## bilayer of α-In2Se3-type Ga2Te3 (fourfold side down) on α-In2Se3-type Ga2Te3 (fourfold side up) sliding from AcBbA BaAcB to AcBbA CbBaC stacking, anion positions in capital letters, lowest atomic plane first
DFT (LDA) results
remark: not checked against measurements; rough, as the gap is nearly or fully closed; a layer's own planes slip at some shifts, so it may keep its form only by symmetry; the LDA lacks long-range dispersion
interlayer binding energy (in AcBbA CbBaC stacking): 11.20 meV/Å²

## bilayer of GaSe-type GaInSe2 (Se-Ga-In-Se from the bottom) on ZrSe2 sliding from AbC AbbA to AbC BccB stacking, registry given bottom first, anions in caps, strained to a shared lattice constant a
r2SCAN+rVV10 results
remark: not checked against measurements
interlayer binding energy (in AbC AbbA stacking): 16.28 meV/Å²
ΔE_slide out of AbC AbbA stacking: 24.20 meV per unit cell
areal sliding barrier from AbC AbbA stacking: 1.903 meV/Å²
sliding barrier out of AbC BccB stacking: 8.10 meV per unit cell